{"compound": "NaHg2InS4", "space_group": "I-42m, #121", "method": "r²SCAN+rVV10", "energy of formation [eV per atom]": -0.61}
{"compound": "PbCu16Be7SnSi7Te32", "space_group": "P-42m, #111", "method": "HSEsol", "energy of formation [eV per atom]": -0.24}
{"compound": "CaMgMnO4", "space_group": "Pmc21", "method": "r²SCAN+U", "energy of formation [eV per atom]": -2.67}
{"compound": "Ba4Be4Ge19", "space_group": "R3c, #161", "method": "r²SCAN", "energy of formation [eV per atom]": -0.27}
{"compound": "Li2ThGe2", "space_group": "P21/m, #11", "method": "r²SCAN", "energy of formation [eV per atom]": -0.60}
{"compound": "YPtAl2", "space_group": "Cmcm, #63", "method": "r²SCAN", "energy of formation [eV per atom]": -1.08}
{"compound": "Ru3IrGaGe3", "space_group": "R3, #146", "method": "r²SCAN", "energy of formation [eV per atom]": -0.28}
{"compound": "MgWMoN4H2", "space_group": "P3m1, #156", "method": "r²SCAN+rVV10", "energy of formation [eV per atom]": -0.82}